Calculated properties

## ordered NbSe$_{0.25}$S$_{1.75}$ (P3m1)
r2SCAN+D3(BJ) results
DOS within ~0.4 eV of E$_{F}$: 0.516 states/eV per atom
E$_{mix}$ (ref. NbSe$_{2}$ and NbS$_{2}$, both P$\bar{3}$m1): 0.428 meV/atom

## RuCrMo$_{2}$N$_{4}$ (P3m1), (11$\bar{2}$0) surface plane, 7.0-Å-thick slab
hybrid DFT (HSE06) results
work function φ: 4.5 eV

## In$_{2}$CrSbO$_{8}$ (Cmmm), point defect Cl$_{O}$ (next to 1 Cr), site fraction 1/16
hybrid DFT (HSE06) results
total spin magnetic moment of the cell: 3 Bohr magnetons
largest local spin magnetic moment μ$_{spin}$: 1.726 Bohr magnetons

## CaTiP2O8 (C2/m), Si atom occupying a P lattice site (Si(P)), 1 in 6
hybrid DFT (HSE06) results
theoretical widest DOS gap near the Fermi level E$_{F}$: 2.192 eV
theoretical energy of the lowest unoccupied state relative to the highest occupied state: 2.129 eV
total spin magnetic moment of the cell: 1 Bohr magnetons
largest local spin magnetic moment μ$_{spin}$: 0.706 Bohr magnetons

## Zn$_{2}$PdZr$_{3}$ (P4/mmm)
DFT (PBEsol) results
theoretical band-gap energy: 0.0 eV

## InTe (I4/mcm), (101) surface, 8.1 Å film
DFT (PBEsol) results
valence band maximum below the vacuum level: 4.3 eV

## Sb2OSSe (C2/m)
MS-B86bl results
remark: doubtful: it includes the strain energy of another functional's geometry
formation enthalpy: -0.5 eV per atom

## Ag$_{2}$MgTeSe$_{4}$ (Imma)
DFT (PBEsol) results
compression modulus: 72 GPa

## Bi$_{2}$ScS$_{4}$Br (C2/m), neutral point defect S$_{Br}$, simulation box of 48 atoms
DFT (r2SCAN) results
total spin magnetic moment of the cell: 1 Bohr magnetons

## CdLiCsTe$_{2}$ (I$\bar{4}$m2)
hybrid DFT (HSE06) results
formation enthalpy: -1.0 eV per atom

## SnGe2Si9 (Cm), Ga substituting for Sn, 1 in 4
DFT (r2SCAN) results
lattice parameter a: 17.15 Å
length of lattice vector b: 3.915 Å
unit-cell parameter c: 7.857 Å
mean distance between the dopant and its 4 nearest neighbours: 2.392 Å
lattice volume change on a per-atom basis: -1.027 %

## Al2Ga4Te3S3 (Cm)
DFT (LDA) results
formation enthalpy: -0.6 eV per atom